Compound  System  Theory  Remark  Result
interstitial hydrogen near the interface between amorphous Al2O3 and the underlying amorphous InGaZn4O7  1.2 Å into the amorphous InGaZn4O7 from interface 1, bonded to 1 O at charge +1, bonded to 1 In at charge -1  HSE  one site in one model; a metastable level; the glass itself may hold the carrier; this method missed its lab check  transition level above valence band of amorphous InGaZn4O7 (0/-1) 1.70 eV; transition level below conduction band of amorphous InGaZn4O7 (0/-1) 0.77 eV; transition level above valence band of amorphous Al2O3 (0/-1) 1.52 eV; transition level below conduction band of amorphous Al2O3 (0/-1) 3.92 eV
RP-structured Sr4Ti3O10  (001) film at 0% biaxial strain, space group Cmce, the ideal Ruddlesden-Popper cell's axes a ≤ b  PBEsol on r2SCAN+rVV10 geometries  this method missed its lab check; its symmetry isn't settled  optical permittivity along a 5.75; optical permittivity along b 5.75; optical permittivity along c 5.51
(101) surface of α-cristobalite SiO2 with 4.9 Q³ silanols/nm²  band of the Hf-N stretch of N bonded to two C and Hf (mixed with the rock of CH3 bonded to N; the 2nd highest in wavenumber of 3 such; one mode per cell) at the reacting site after the step O-H* + Hf(NEtMe)4 → O-Hf(NEtMe)3* + HNEtMe, 1.6 nm² cell  rev-vdW-DF2  the product may have lower forms  mean length of the stretching bonds 2.043 Å
gas-phase reaction Hf(MeCp)2(CH3)2 + Si(NH2)4 → Hf(MeCp)2(CH3)(NH2) + Si(CH3)(NH2)3  second reactant: a molecular model of an amino group; surface modeled: silicon nitride  transition-state theory with Eckart tunneling on r2SCAN-D4//ωB97X-D3(BJ)  not checked against measurements; another of the model's groups binds in the highest saddle, which may lie too low; part of the path wasn't followed, so the barrier may be higher  log10 of the rate constant in cm³ molecule⁻¹ s⁻¹ (100 °C, high-pressure limit) -31.1; log10 of the rate constant in cm³ molecule⁻¹ s⁻¹ (200 °C, high-pressure limit) -28.2; log10 of the rate constant in cm³ molecule⁻¹ s⁻¹ (300 °C, high-pressure limit) -26.2; log10 of the rate constant in cm³ molecule⁻¹ s⁻¹ (400 °C, high-pressure limit) -24.9
FSG (SiOF) with 7 at.% F (modeled as Si36F8O68)  reaction Si-F + HF → Si-F + HF of one molecule with one Si-F bond, at one 1.58 Å bond picked for a low transition state, with the attacked Si bonded to F at 1.58, O at 1.60, O at 1.61 and O at 1.61 Å, and the leaving F to Si at 1.58 Å, the 1st of 2 such, in the product  r2SCAN+rVV10  the glass is a bond-switching model  distance from the attacked Si to the molecule's F 1.58 Å
gaseous AlCl2(NHtBu)  name: (tert-butylamido)dichloroaluminium  ωB97X-D3(BJ)  -  Al-Cl distance (center to ligand) 2.088 Å; Al-N distance 1.750 Å; Cl-Al-Cl angle 117 degrees; smallest Cl-Al-N angle 116 degrees; largest Cl-Al-N angle 127 degrees
bare ruthenium(0001)  reaction butanal → C4H7O* + H* (by C-H scission), 1.01 nm² cell  r2SCAN+rVV10  this method missed its lab check on barriers  activation barrier (from the adsorbed state) 0.11 eV; transition-state energy (relative to the separated reactants) -1.56 eV
freestanding (001)-oriented monoclinic ZrO2 (P21/c) thin film with a thickness of 4 cation layers  bare  r2SCAN+rVV10  not checked against measurements  mean bond length of O bound to 2 cations (at the surface) 2.04 Å; mean Bader charge of O bound to 2 cations (at the surface) -1.27 e; mean bond length of O bound to 3 cations (at the surface) 2.08 Å; mean Bader charge of O bound to 3 cations (at the surface) -1.30 e; mean bond length of O bound to 4 cations (at the surface) 2.26 Å; mean Bader charge of O bound to 4 cations (at the surface) -1.37 e
transition state of the gas-phase oxidative addition Ir(EtCp) + CH4 → IrH(EtCp)(CH3)  singlet path, step 2 of 2  ωB97X-D3(BJ)  -  C-H distance (bond that the reaction breaks) 1.24 Å; C-H Mayer bond order (bond that the reaction breaks) 0.62; Ir-C distance (bond that the reaction forms) 2.18 Å; Ir-C Mayer bond order (bond that the reaction forms) 0.44; Ir-H distance (bond that the reaction forms) 1.74 Å; Ir-H Mayer bond order (bond that the reaction forms) 0.42
amorphous In-Ga-Zn oxide (In:Ga:Zn = 3:1:2)  Ga atom (bonded to 4 O at 1.81 to 1.93 Å), defect-free, quenched sample 3  r²SCAN  such values missed their lab check; a learned potential made the glass; the sign means little, as η is near 1  quadrupole coupling C_Q of ⁷¹Ga -14.3 MHz; field-gradient asymmetry η 0.94
the aqueous oxidation of the Ga-As bond of Ga(OH)2(H2O)-AsH2 (a cluster model of GaAs) by H2O2  3 further explicit waters, etchant at 1 mol/L, multistep oxidation  DLPNO-CCSD(T)/CBS//B3LYP-D4 plus ωB97M-V/SMD solvation  this method missed its lab check; includes the metal's uptake of water; the metal may hold too few waters  Gibbs energy of the reactant complex relative to the separated reactants (25 °C) 5.1 kJ/mol; Gibbs energy of the first transition state relative to the separated reactants (As-O forms, O-O breaks and 2 H transfers, 25 °C) 96.6 kJ/mol; Gibbs energy of the first intermediate relative to the separated reactants (with the bond whole and no new group other than water on the metal after the oxidant has split, 25 °C) -240.9 kJ/mol; Gibbs energy of the second transition state relative to the separated reactants (2 H transfers, 25 °C) -234.8 kJ/mol; Gibbs energy of the second intermediate relative to the separated reactants (with the bond whole and no new group other than water on the metal after the oxidant has split, 25 °C) -269.0 kJ/mol; Gibbs energy of the third transition state relative to the separated reactants (Ga-O forms and Ga-As breaks, 25 °C) -248.1 kJ/mol
polar orthorhombic (Pca21) Hf0.5Zr0.5O2 with Y on 6.25% of the cation sites and compensating vacancies on 1.56% of the O sites  (111) film at -3% biaxial strain, one quasi-random Hf15Zr15Y2O63 cell, single domain, axis 1 the long one and 3 along the polarization as counted from fluorite  DFT-LDA  not checked against measurements  elastic constant C44 80 GPa; elastic constant C55 81 GPa; elastic constant C66 124 GPa